Computed values

Calculations on tetragonal LiIn5S4Se4 (space group P-42m, No. 111) with MS2 (remark: doubtful: it includes the strain energy of another functional's geometry) yield a formation energy from the elements of -0.7 eV/atom.